Computed values

According to DFT-PBEsol, tetragonal Mg-Ru-Au compound Mg3RuAu2 (space group P4/mmm, tetragonal) has a V/N of 16.3 Å³/atom.

According to BEEF-vdW, cubic indium tin sulfide (In4SnS4) (space group Pa-3, cubic) has a V/N of 28.8 Å³/atom.